Calculated properties

Calculations on CrMnBaCsN4 [Pbcm] with r²SCAN yield a total magnetic moment per atom of 0.00 μB/atom.
Calculations on Pa3O [Immm] with r²SCAN yield a total magnetic moment per atom of 0.00 μB/atom.
With r²SCAN+rVV10, we obtain for CdTlClF2 [P4mm] a total magnetic moment per atom of 0.00 μB/atom.
With r²SCAN, we obtain for LiCuMgSiS4 [I-4] a total magnetic moment per atom of 0.00 μB/atom.
With r²SCANh, we obtain for AuCs2 [P4_2/mnm] a total magnetic moment per atom of 0.30 μB/atom.
With vdW-DF-cx, we obtain for Bi3LaS8 [Cm] a total magnetic moment per atom of 0.00 μB/atom.
Calculations on Sn3Pt12Ta [R-3m] with r²SCAN yield a total magnetic moment per atom of 0.00 μB/atom.
With HSE, we obtain for ZnF2 [P21/m] a total magnetic moment per atom of 0.00 μB/atom.
Calculations on Co3GeSi5 [P-3m1] with r²SCAN yield a total magnetic moment per atom of 0.00 μB/atom.
With r²SCAN, we obtain for Li2W2O7 [P21/c] a total magnetic moment per atom of 0.00 μB/atom.
Calculations on Hf6BaN8 [P2/c] with r²SCAN+rVV10 yield a total magnetic moment per atom of 0.00 μB/atom.
Calculations on Cu2Sr8Li3Si4I2Cl3 [R-3m] with r²SCAN+rVV10 yield a total magnetic moment per atom of 0.00 μB/atom.